Simulation summary

Compound, Symmetry, System, Functional, Remark, Result, experimental value
trigonal Cd₂AsCl(112̄0), P3m1, film 9.0 angstroms in thickness, GGA-PBE, -, surface energy per unit area 0.1 J m⁻², -
WC-type zirconium monosulfide(112̄0), -, film 3.5 angstroms in thickness, PET-OMat-S (machine-learned potential), -, surface energy per unit area 1.2 J m⁻², -
monoclinic SiGe₅N₈, Pm, "S_N defect (site 1 of 8), substitution level 1/16", r2SCAN meta-GGA, -, a-axis length 8.103 Å; b lattice parameter 3.088 Å; unit cell dimension c 8.134 Å; average of the 3 shortest interatomic distances from the doping site 2.215 Å; ΔV/V (per-atom volumes) 5.898 %, -
BaSrO2, P4/mmm, "Y substituting for Ba, 1 in 8", vdW-DF-cx, "doubtful: the moment doesn't fit the electron count, so bands are partly filled on this k-mesh", net spin magnetisation per cell 0.778 Bohr magnetons; maximum spin magnetic moment on a single atom 0.055 Bohr magnetons, -
TiNbB2, Amm2, "(010) surface, 6.6 Å film", DFT-LDA, doubtful: it includes the strain energy of another functional's geometry, surface energy per unit area 4.1 J m⁻², -
wurtzite magnesium telluride(112̄0), -, film 6.8 angstroms in thickness, GGA-PBEsol, -, calculated E_gap 2.7 eV, "bulk MgTe (β, wurtzite, P63mc): band gap = 3.49 eV (direct)"
trigonal Cd₂HgS₂Se(112̄0), P3m1, film 8.4 angstroms in thickness, rSCAN, doubtful: it includes the strain energy of another functional's geometry, surface energy per unit area 0.3 J m⁻², -
ScAu3, P63/mmc, "(0001) surface, 9.6 Å film", GGA-PBE, doubtful, electronic DOS in a window of about ±0.2 eV centered on the Fermi energy 0.677 states/eV per atom, -
trigonal InCu₂ScO₄, P3̄m1, "Sc_Cu× defect, -1% biaxial (0001) strain, 32-atom supercell, elemental reference states", GGA-PBE, -, defect formation energy -1.5 eV, -
cubic NiCoSi(1 1 0), F4̄3m, film 3.8 angstroms in thickness, GGA-PBEsol, doubtful: it includes the strain energy of another functional's geometry, surface energy per unit area 2.1 J m⁻², -
monoclinic Al₂GaInN₄, Cm, "V_Ga× defect (site 1 of 2), 32-atom supercell", r2SCAN meta-GGA, -, net spin magnetisation per cell 3 Bohr magnetons; maximum spin magnetic moment on a single atom 0.538 Bohr magnetons, -
trigonal Zn₄S₃Se, P3m1, "As_Se defect (site 1 of 2), As doping level: 16.7%", GGA-PBE, -, calculated max. energy gap near E_F 1.062 eV; calculated energy gap between occupied and unoccupied states 0.000 eV, -
orthorhombic Al₄InP₃As₂(1 0 0), Imm2, film 4.0 angstroms in thickness, GGA-PBEsol, -, calculated E_gap 1.8 eV, -
luzonite-type InGa₃P₄, -, -, GGA-PBE, -, calculated max. energy gap near E_F 1.375 eV; calculated energy gap between occupied and unoccupied states 1.375 eV, -
monoclinic MnSe₂O₆, P2₁/c, "Sb_Se defect, Sb doping level: 25%", WC, -, net spin magnetisation per cell 5 Bohr magnetons; maximum spin magnetic moment on a single atom 2.589 Bohr magnetons, -
tetragonal In₄Ba, I4/mmm, "V_Ba× defect, 25-atom supercell", PBE+D3, -, electronic DOS in a window of about ±0.4 eV centered on the Fermi energy 0.323 states/eV per atom, -